In the lab, CaWO4 (I41/a) shows a highest zone-centre phonon of 912 cm⁻¹ (scheelite, single crystal, Raman, Ag mode).
Task: estimate the vdW-DF-cx result for tetragonal calcium wolframate (remark: without LO-TO splitting).
Answer: highest zone-center phonon 903 cm⁻¹

Q: What does r²SCAN give for Cd4SSe2Te (P-4m2) (remark: without LO-TO splitting)?
A: The highest zone-center phonon is 249 cm⁻¹.

Q: What does rVV10 give for Sn2NbTe6 (C2/m) (remark: without LO-TO splitting)?
A: The highest zone-center phonon is 172 cm⁻¹.

Q: What does r²SCAN give for Mg2Cd2SSe3 (P3m1) ((11-20) in-plane biaxial strain of -1%) (remark: without LO-TO splitting)?
A: The highest zone-center phonon is 360 cm⁻¹.